Calculated properties

tetragonal perovskite barium titanium oxide, Al_i
functional: hybrid DFT (HSE06)
remark: the perfect host is probably unstable at 0 K
distance from the Al atom to its nearest neighbour, O (charge +3): 1.78 Å

alpha-SnO [P4/nmm], interstitial Al
functional: hybrid DFT (HSE06)
remark: this charge state isn't settled
distance from the Al atom to its nearest neighbour, O (charge +1): 1.86 Å

ζ-niobia, Al_Nb
functional: DD-RSH-CAM
distance from the Al atom to its nearest neighbour, O (charge 0): 1.80 Å
displacement of the Al atom from the lattice site (charge 0): 0.21 Å
distance from the Al atom to its nearest neighbour, O (charge -1): 1.84 Å
displacement of the Al atom from the lattice site (charge -1): 0.28 Å
distance from the Al atom to its nearest neighbour, O (charge -2): 1.84 Å
displacement of the Al atom from the lattice site (charge -2): 0.17 Å

tetragonal hafnium dioxide, Al_Hf
functional: DFT (r2SCAN)
distance from the Al atom to its nearest neighbour, O (charge +1): 1.81 Å
displacement of the Al atom from the lattice site (charge +1): 0.55 Å

Si2ON2 [Cmc21], Al on Si's site
functional: hybrid DFT (HSE06)
distance from the Al atom to its nearest neighbour, O (charge +1): 1.67 Å
displacement of the Al atom from the lattice site (charge +1): 0.15 Å
distance from the Al atom to its nearest neighbour, O (charge 0): 1.69 Å
displacement of the Al atom from the lattice site (charge 0): 0.15 Å
distance from the Al atom to its nearest neighbour, O (charge -1): 1.72 Å
displacement of the Al atom from the lattice site (charge -1): 0.06 Å

ceria (cerium(IV) oxide) [Fm-3m], Al_Ce
functional: DD-RSH-CAM
distance from the Al atom to its nearest neighbour, O (charge +3): 1.83 Å
displacement of the Al atom from the lattice site (charge +3): 0.95 Å
distance from the Al atom to its nearest neighbour, O (charge +2): 1.84 Å
displacement of the Al atom from the lattice site (charge +2): 0.93 Å
distance from the Al atom to its nearest neighbour, O (charge +1): 1.88 Å
displacement of the Al atom from the lattice site (charge +1): 0.78 Å

B-Ta2O5 [C2/c], interstitial Al
functional: DFT (r2SCAN)
distance from the Al atom to its nearest neighbour, O (charge +3): 1.83 Å
distance from the Al atom to its nearest neighbour, O (charge +2): 1.83 Å

anatase titania, Al_i
functional: DD-RSH-CAM
remark: this charge state isn't settled
distance from the Al atom to its nearest neighbour, O (charge +3): 1.80 Å
distance from the Al atom to its nearest neighbour, O (charge +2): 1.80 Å

orthorhombic perovskite lead zirconium oxide [Pbam], Al_Pb, Wyckoff letter h, multiplicity 4, 8-fold coordinated by O, mean bond length 2.73 Å
functional: hybrid DFT (HSE06)
distance from the Al atom to its nearest neighbour, O (charge +1): 1.82 Å
displacement of the Al atom from the lattice site (charge +1): 0.63 Å
distance from the Al atom to its nearest neighbour, O (charge 0): 1.80 Å
displacement of the Al atom from the lattice site (charge 0): 0.70 Å
distance from the Al atom to its nearest neighbour, O (charge -1): 1.89 Å
displacement of the Al atom from the lattice site (charge -1): 0.88 Å

zircon-type hafnium orthosilicate, Al_i
functional: hybrid DFT (HSE06)
distance from the Al atom to its nearest neighbour, O (charge +3): 1.81 Å
distance from the Al atom to its nearest neighbour, O (charge +1): 1.68 Å

HfZrO4 [P21], interstitial Al, an ordered alloy
functional: hybrid DFT (HSE06)
distance from the Al atom to its nearest neighbour, O (charge +3): 1.80 Å
distance from the Al atom to its nearest neighbour, O (charge +2): 1.83 Å
distance from the Al atom to its nearest neighbour, O (charge +1): 1.80 Å
distance from the Al atom to its nearest neighbour, O (charge 0): 1.81 Å
distance from the Al atom to its nearest neighbour, O (charge -1): 1.83 Å

tetragonal lead titanium oxide [P4mm], Al_Ti
functional: hybrid DFT (HSE06)
remark: this charge state isn't settled
distance from the Al atom to its nearest neighbour, O (charge +1): 1.82 Å
displacement of the Al atom from the lattice site (charge +1): 0.13 Å
distance from the Al atom to its nearest neighbour, O (charge -1): 1.77 Å
displacement of the Al atom from the lattice site (charge -1): 0.07 Å